ZrO2:Mg (Pca2₁, 3.12% cation-site substitution, 1.56% of O sites vacant for charge balance), (001) film, in-plane biaxial strain +2%, a single quasi-random Zr31MgO63 configuration by DFT-LDA (remark: not checked against measurements) → mean static permittivity (at fixed strain) 26.4, static permittivity normal to the film (at fixed strain) 27.6, mean optical permittivity 5.41, static permittivity along the long axis a (at fixed strain) 22.3, static permittivity along b (at fixed strain) 29.4, static permittivity along the polar axis c (at fixed strain) 27.6
perovskite-phase CaZrO3, (001) epilayer, biaxial strain -1%, SG P21/m, pseudocubic a ≤ b, single domain, T = 0 K, const. strain by r2SCAN+rVV10 with PBEsol's Born charges and ε∞ (remark: not checked against measurements) → mean static permittivity 33.5, static permittivity normal to the film 31.5, static permittivity along a 25.2, static permittivity along b 43.7, static permittivity along c 31.5
La-doped monoclinic ZrO2 (P21/c) with La on 12.5% of cation sites and charge-compensating vacancies on 3.12% of O sites, epitaxially strained to the (001) plane of the polar phase at 0% biaxial strain, in its own lowest-energy orientation, single Zr28La4O62 SQS by DFT-LDA (remark: not checked against measurements) → mean static permittivity (at fixed strain) 20.1, static permittivity normal to the film (at fixed strain, with its long axis along the film's normal and its twofold axis in the film's plane) 17.7, mean optical permittivity 5.20, lowest principal static permittivity (at fixed strain) 17.7, middle principal static permittivity (at fixed strain) 20.6, highest principal static permittivity (at fixed strain) 22.2
polar o-ZrO2 co-doped on the cation sublattice with Y (6.25%) and Ta (6.25%), (001) film, in-plane biaxial strain -2%, a single quasi-random Zr28Y2Ta2O64 configuration by DFT (PBEsol) (remark: not checked against measurements) → mean static permittivity (at fixed strain) 24.9, static permittivity normal to the film (at fixed strain) 26.8, mean optical permittivity 5.51, static permittivity along the long axis a (at fixed strain) 21.5, static permittivity along b (at fixed strain) 26.5, static permittivity along the polar axis c (at fixed strain) 26.8